First-principles data

CsHF [C2/m], O atom occupying a F lattice site, 1 in 8 by HSE -> substitution energy 2.7 eV
RuHfSi(010) slab [Pnma], 8.1 Å film by vdW-DF-cx (remark: doubtful: it includes the strain energy of another functional's geometry) -> E_surf 2.9 J m-2
AlRh2Sc3 [P4/mmm], neutral Rh vacancy defect, 24-atom cell by TASK -> density of electronic states g(E) within roughly 0.4 eV on either side of the Fermi level 0.496 states/eV per atom
Ca2LaBiO6 [R-3] by HISS+SOC -> calculated width of the largest electronic gap close to EF 4.678 eV, calculated energy of the lowest unoccupied state relative to the highest occupied state 4.678 eV
Ti4SiC2Sb [P-6m2] by SevenNet-0 (machine-learned potential) -> lowest zone-center optical phonon frequency (negative if imaginary) 74.54 cm⁻¹
AuPtCa2(110) slab [P4/mmm], 9.9 Å film by optB88-vdW -> work function φ 3.1 eV
Se [Pm-3m], I substituting for Se, 1 in 32 by LDA (remark: doubtful) -> substitution energy 0.1 eV
RhIrBaSi2(100) slab [I-4m2], 6.1 Å film by r²SCAN -> work function φ 3.5 eV
Ba2In4GeSn3 [P-4m2] by HISS -> density of electronic states g(E) within roughly 0.4 eV on either side of the Fermi level 0.273 states/eV per atom
ScAgGe [P-6m2] by r²SCAN -> unit cell dimension a 4.341 Å, c-axis lattice parameter 6.890 Å
4Ha-NbSe2, Zn atom occupying a Nb lattice site (site 1 of 3), 6.25% Zn by r²SCAN (remark: doubtful: the cells may differ in a second way, such as a distortion that only some of them made, so their differences needn't come from the stated change) -> density of electronic states g(E) within roughly 0.4 eV on either side of the Fermi level 0.620 states/eV per atom
Pd2Ca2Sr(100) slab [P4/mbm], 3.9 Å film by r²SCAN (remark: doubtful) -> density of electronic states g(E) within roughly 0.2 eV on either side of the Fermi level 0.373 states/eV per atom
MoW2Nb2Ta(010) slab [Amm2], 6.8 Å film by r²SCAN -> E_surf 3.0 J m-2
Ni3BaP2 [C2/m] by GGA-PBEsol -> lowest zone-center optical phonon frequency (negative if imaginary) 79.32 cm⁻¹
CsCrTe2 [R3m], neutral Te-on-Cr antisite, 28-atom cell by r²SCAN+rVV10 -> total spin moment ms of the cell 19 Bohr magnetons, largest atomic spin magnetic moment 3.405 Bohr magnetons
MoZnF6 [C2/m], 2D form, 2 layers by rVV10 -> cleavage energy 0.3 J m-2
Rh8Cu [I4/mmm], (110) surface, 16.9 Å film by GGA-PBEsol -> E_surf 2.8 J m-2
LiRbH2Br4 [I222] by PBEsol+D3 -> volume 25 Å3/atom
Mg2Ru2P [P4/mbm], (100) surface, 6.0 Å film by HSE (remark: doubtful: it includes the strain energy of another functional's geometry) -> E_surf 1.9 J m-2
NiRh3Ru4 [P-6m2] by HSE -> density of electronic states g(E) within roughly 0.2 eV on either side of the Fermi level 0.834 states/eV per atom
Ti3Zr3Ge2P [P-62m], neutral B interstitial, 27-atom cell, from the pure elements by GGA-PBEsol -> ΔEf 1.1 eV
Cu12Sr [C2/m], neutral Sr self-interstitial, 26-atom cell, Cu-rich by BEEF-vdW (remark: doubtful: it includes the strain energy of another functional's geometry) -> ΔEf 5.9 eV
Sc2SbS [R3m], (11-20) surface, 7.4 Å film by mBEEF -> work function φ 4.0 eV
LaNiBi [P63/mmc], P substituting for Bi, 1 in 12 by r²SCAN -> substitution energy -1.5 eV